Ta4Ga2CN (P-3m1, #164)
functional: r2SCAN meta-GGA
states at Fermi level with spin-orbit coupling: 0.31 per eV per atom

Na4SeO5 (P-1)
functional: HSE06 hybrid DFT
theoretical band gap: 3.38 eV

Zr4GaC2 (Cmcm)
functional: r2SCAN meta-GGA
electrons per atom (filled shells, C 2p): 3.3
band centre from the Fermi level (filled shells, C 2p): -2.87 eV

Ce3Sn (Pm-3m, #221)
functional: r2SCAN meta-GGA
shear modulus: 30.6 GPa
Young's modulus: 72.5 GPa
Poisson ratio: 0.19
density: 7.73 g/cm³
hydrostatic bulk modulus: 38.5 GPa
universal anisotropy index: 0.59

MgTiO3 (magnesium metatitanate) (I4/mcm, #140)
functional: r2SCAN meta-GGA
electron mass (in the ab plane): 1.6 m_e
electron mass (along c): 0.46 m_e

Zr2TaMn (P4mm, #99)
functional: r2SCAN meta-GGA
states at the Fermi level per eV per atom of its element (Zr 4d): 1.08
states at the Fermi level per eV per atom of its element (Ta 5d): 0.59
states at the Fermi level per eV per atom of its element (Mn 3d): 0.75

NbCoNiGa (F-43m, #216)
functional: r2SCAN meta-GGA
states at the Fermi level: 0.52 per eV per atom

NaLi2IrCl8 (P-1)
functional: HSE06 hybrid DFT
theoretical band gap: 0.61 eV

Mg2ZnIn3 (Cm, #8)
functional: r2SCAN meta-GGA
width of hyperbolic range: 0.00 eV
mean interband ε2 from 800 to 2500 nm: 50

Sc6AsP2S3 (C2/m)
functional: r2SCAN meta-GGA
permittivity at 633 nm (ε1): 4.9
permittivity at 633 nm (ε2): 4.2

BaZrMoN4 (P2_1/m, #11)
functional: r2SCAN meta-GGA
elastic constant (C44): 10.8 GPa
elastic constant (C55): 27.6 GPa
elastic constant (C66): 13.3 GPa
elastic constant (C15): -20.3 GPa
elastic constant (C25): -5.0 GPa
elastic constant (C35): -13.7 GPa

YAgGa (P-62m, #189)
functional: r2SCAN meta-GGA
formation energy: -0.54 eV per atom